Simulation summary

When an O atom (bonded to 3 In and 1 Zn at 2.19 to 2.26 Å) in amorphous ternary oxide containing indium and zinc in a mole ratio of 1 to 1 (undefected host, quenched structure no. 2) is calculated with r2SCAN with semicore states (remark: such values missed their lab check; a learned potential made the glass), the electric quadrupole coupling constant C_Q of the O-17 nucleus is -2.60 MHz.
We ran LAK on r2SCAN geometries on an O atom (bonded to 3 In at 2.04 to 2.24 Å) in amorphous In2O3 (defect-free, quenched sample 2) (remark: such values missed their lab check; a learned potential made the glass) and found that its electric quadrupole coupling constant C_Q of the O-17 nucleus is -3.65 MHz.
When an O atom (bonded to 2 In and 1 Zn at 1.94 to 2.16 Å) in amorphous In-Zn oxide (In:Zn = 1:3) (defect-free, quenched sample 2) is calculated with r²SCAN (remark: such values missed their lab check; a learned potential made the glass), the electric quadrupole coupling constant C_Q of the O-17 nucleus is 4.49 MHz and the electric field gradient asymmetry parameter is 0.55.
We ran HSE06 on r2SCAN geometries on an O atom (bonded to 1 In, 1 Ga and 1 Zn; 2.84 Å from the defect) at an O vacancy holding one H (charge +1; as H on metal; the missing O was bonded to 2 Ga and 1 Zn; nearest metals Zn at 1.9 Å, Ga at 1.9 Å, Ga at 1.9 Å, Ga at 3.2 Å and Ga at 3.4 Å) in amorphous phase of In-Ga-Zn-O with 1:1:4 cation stoichiometry (remark: such values missed their lab check; a learned potential made the glass) and found that its electric quadrupole coupling constant C_Q of the O-17 nucleus is 5.58 MHz.
When an O atom (bonded to 2 In, 1 Ga and 1 Zn; 3.42 Å from the defect) at interstitial H (charge -1; as H on metal; nearest metals In at 1.8 Å, In at 1.9 Å, Ga at 3.1 Å, Ga at 3.2 Å and Zn at 3.4 Å) in am-InGaZnO4 is calculated with r²SCAN (remark: such values missed their lab check; a learned potential made the glass; usually not the lowest form at this charge; includes a lasting rearrangement of the glass), the electric quadrupole coupling constant C_Q of the O-17 nucleus is -3.16 MHz and the electric field gradient asymmetry parameter is 0.15.
When an O atom (bonded to 3 In and 1 Ga; to 2 In and 2 Ga without the defect; 3.56 Å from the defect) at interstitial H (charge -1; as H on metal; nearest metals Zn at 1.7 Å, Zn at 1.7 Å, In at 3.0 Å, In at 3.2 Å and Ga at 3.3 Å) in amorphous In-Ga-Zn oxide (In:Ga:Zn = 3:1:2) is calculated with HSE06 on r2SCAN geometries (remark: such values missed their lab check; a learned potential made the glass; the structure isn't a minimum in HSE06; usually not the lowest form at this charge; includes a lasting rearrangement of the glass), the electric quadrupole coupling constant C_Q of the O-17 nucleus is 3.19 MHz.
We ran LAK on r2SCAN geometries on an O atom (bonded to 2 In and 1 Zn; 3.46 Å from the defect) at interstitial H (charge -1; as a hydroxyl; nearest metals Zn at 2.5 Å, Ga at 2.8 Å, In at 2.8 Å, In at 3.0 Å and In at 3.0 Å) in amorphous phase of In-Ga-Zn-O with 2:1:1 cation stoichiometry (remark: such values missed their lab check; a learned potential made the glass; it may ionize in a larger cell; metals trap two of the electrons, and in HSE06 such forms are almost never as stable as charge +1; the sign means little, as η is near 1) and found that its electric quadrupole coupling constant C_Q of the O-17 nucleus is -4.38 MHz.
When an O atom (bonded to 3 Ga; 3.14 Å from the defect) at interstitial H (charge +1; as a hydroxyl; nearest metals Ga at 2.5 Å, In at 2.7 Å, Ga at 2.8 Å, Zn at 2.8 Å and In at 2.9 Å) in amorphous In-Ga-Zn oxide (In:Ga:Zn = 2:2:1) is calculated with LAK on r2SCAN geometries (remark: such values missed their lab check; a learned potential made the glass), the electric quadrupole coupling constant C_Q of the O-17 nucleus is 5.23 MHz.